Computed values

When ZnSc4C2S (space group P-6m2) is calculated with r2SCAN meta-GGA, the formation energy is -1.0 eV per atom.
We ran MACE-MPA-0 (machine-learned potential) on Sn₃Si₂Ge₂C₃ (space group Cm) and found that its formation energy is 0.4 eV per atom.
We ran HSE06 hybrid DFT on KLi2SeCl (space group I4mm) and found that its formation energy is -1.6 eV per atom.
When Sn3As4 (space group P-43m) is calculated with PET-OMAD-S (machine-learned potential), the formation energy is 0.0 eV per atom.